Calculated properties

1. Hf1 Te1 in #62: r2SCAN cell volume per atom 23.9 A^3/atom
2. Al12 Tc1 in #204: r2SCAN cell volume per atom 16.1 A^3/atom